Simulation summary

C2/m NbAs2(10-1) on Cmcm Ca3VN3(010) was studied in r2SCAN+rVV10 (remark: this method failed a lab check: work of separation), where its work of separation equals 0.877 J/m².
Sc5Si3 on Ge(111) was studied in r2SCAN with HSE06 band edges, where its electron barrier equals 0.321 eV and its hole barrier equals 0.332 eV.
Within r2SCAN+rVV10, P3̄m1 Ni₂In₃(011̄1) grown on Pnnm NiSb₂(101) is found to have a work of separation of 1.47 J/m², a shortest distance across of 2.50 Å and a contact potential of -0.482 eV.
tetragonal WSi2 in I4/mmm was studied in r2SCAN meta-GGA, where its formation energy equals -0.31 eV per atom. Measurements on it find a formation enthalpy of -91.5 kJ/mol (tetragonal).
Within r2SCAN+rVV10, I4/m Ti5Se4(110) on P63/mmc Ru(10-10) is found to have a work of separation of 2.71 J/m², a shortest distance across of 2.43 Å and a contact potential of -1.34 eV.
Tl3Sn on amorphous Al2O3 was studied in r2SCAN meta-GGA (remark: a learned potential made the glass), where its work function of the parted electrode equals 3.56 eV and its unrelaxed work of separation equals 0.320 J/m².
Within r2SCAN+rVV10, P6̄2m Yb₃Si₅(101̄0) grown on Fm3̄m Rb₂PtCl₆(111) is found to have a shortest distance across of 2.60 Å and an interface dipole of -2.03 eV.
Within r2SCAN+rVV10, P6₃/mmc Hf(0001) grown on P3̄m1 La₂O₃(0001) (remark: this method failed a lab check: work of separation) is found to have a work of separation of 1.82 J/m².
P31c Ge3N4(10-10) on P21/c ZrO2(111) was studied in r2SCAN+rVV10 with HSE06 band edges, where its valence offset (film less substrate) equals 1.85 eV and its conduction offset (film less substrate) equals 0.475 eV.
R32 Ni₃Se₂(101̄1) on a F4̄3m SiC(110) substrate was studied in r2SCAN+rVV10 with HSE06 band edges (remark: this method failed a lab check: a barrier's change between two metals on one substrate), where its electron barrier equals 0.439 eV and its hole barrier equals 1.79 eV.
Within r2SCAN+rVV10, Fm-3m TiN(100) on Fm-3m VN(100) is found to have a work of separation of 3.04 J/m², a shortest distance across of 2.03 Å and a contact potential of -0.969 eV.
Within r2SCAN+rVV10, Fm3̄m K₂Se(110) grown on F4̄3m ErAuSn(110), fit 2 is found to have a work of separation of 0.882 J/m², a shortest distance across of 2.82 Å and an interface dipole of -2.51 eV.
Fd-3m HfW2(110) on F-43m ScPtSb(110) was studied in r2SCAN+rVV10 with HSE06 band edges (remark: this method failed a lab check: a barrier's change between two metals on one substrate), where its electron barrier equals 0.897 eV and its hole barrier equals -0.120 eV.
the 2D heterostructure MgBr₂/ZrSeS was studied in HSE06 with r2SCAN's spin-orbit shift, where its computed lower sheet's gap equals 1.38 eV and its computed upper sheet's gap equals 5.90 eV.
Within r2SCAN+rVV10, P63/mmc Zn(0001) on I-42d AgGaSe2(101) is found to have a shortest distance across of 2.52 Å and an interface dipole of -0.247 eV.
Fe₃Co₇ in C2/m was studied in r2SCAN meta-GGA, where its volume equals 11.2 Å³ per atom.
P4̄3m Cu₃VS₄(110) grown on P2₁/c TaON(100) was studied in r2SCAN+rVV10, where its work of separation equals 0.705 J/m², its shortest distance across equals 1.92 Å and its interface dipole equals -0.576 eV.
Within r2SCAN+rVV10 with HSE06 band edges, P-6m2 WN(10-12) on I-4 ZnIn2Se4(100), fit 2 (remark: this method failed a lab check: a barrier's change between two metals on one substrate) is found to have an electron barrier of 0.675 eV and a hole barrier of 1.14 eV.
Pm-3m CoAl(110) on P4/mbm Nb3Si2(110) was studied in r2SCAN+rVV10, where its work of separation equals 4.04 J/m², its shortest distance across equals 2.29 Å and its contact potential equals 0.382 eV.
Within r2SCAN+rVV10, P6₂22 NbGe₂(101̄0) grown on Fm3̄m LaH₂(110) is found to have a work of separation of 1.94 J/m², a shortest distance across of 1.96 Å and a contact potential of 2.06 eV.
Within r2SCAN+rVV10, R3̄m NaTlO₂(101̄4) grown on I4/mmm Na₂HgO₂(001) is found to have a work of separation of 1.04 J/m², a shortest distance across of 2.26 Å and an interface dipole of 1.48 eV.
Within HSE06+SOC, Zn₀.₃₇₅Cd₀.₆₂₅Se/Hg₀.₅Zn₀.₃₇₅Cd₀.₁₂₅Se, (001) orientation, at the in-plane lattice constant of InP is found to have an electron barrier from the first layer into the second of -0.642 eV, a hole barrier from the first layer into the second of -0.259 eV, a computed first layer's gap of 1.62 eV and a computed second layer's gap of 0.717 eV.
Within r2SCAN+rVV10, the 2D heterostructure MoTe₂/PtSe₂ is found to have a binding energy of 16.0 meV/Å², a spacing of 3.68 Å and an interface dipole of -0.162 eV.
P4/nmm ZrSiSe(001) grown on P6₃/mmc TaS₂(0001) was studied in r2SCAN+rVV10, where its work of separation equals 0.353 J/m², its shortest distance across equals 3.32 Å and its contact potential equals -1.16 eV.
P6₃/mcm Sc₅Ge₃(0001) grown on R3̄m Bi₂Te₃(0001) was studied in r2SCAN+rVV10 (remark: this method failed a lab check: work of separation), where its work of separation equals 1.84 J/m².
a Sn(100)/N-terminated ε-Fe2N-type Ta₂N(112̄1) stack was studied in r2SCAN+rVV10, where its work of separation equals 1.21 J/m² and its spacing equals 1.99 Å.
Within HSE06+SOC, GaAs/In₀.₂₅Al₀.₀₆₂₅Ga₀.₆₈₇₅As, (001) orientation, at the in-plane lattice constant of GaAs is found to have an electron barrier from the first layer into the second of -0.179 eV, a hole barrier from the first layer into the second of -0.0705 eV, a computed first layer's gap of 1.30 eV and a computed second layer's gap of 1.05 eV.
Within r2SCAN+rVV10 with HSE06 band edges, P4₂/mnm Ti₂N(111) on a R3̄c GaF₃(101̄4) substrate (remark: this method failed a lab check: a barrier's change between two metals on one substrate) is found to have an electron barrier of 0.561 eV and a hole barrier of 7.20 eV.
Within r2SCAN+rVV10, P6₃/mmc Ru(101̄0) grown on I4̄2d ZnCN₂(110), fit 2 is found to have a shortest distance across of 2.14 Å and an interface dipole of -0.0441 eV.
the Pnma YF₃(010)/P4₂/ncm AuBr(001) interface was studied in r2SCAN+rVV10 with HSE06 band edges, where its valence offset (film less substrate) equals -4.96 eV and its conduction offset (film less substrate) equals 2.85 eV.
Sc in contact with ZnTe(001) was studied in r2SCAN meta-GGA, where its interface energy equals -1.19 J/m².
the 2D heterostructure CdCl₂/HfS₃ was studied in r2SCAN+rVV10 with HSE06 band edges, where its electron barrier from the lower sheet into the upper equals 1.07 eV.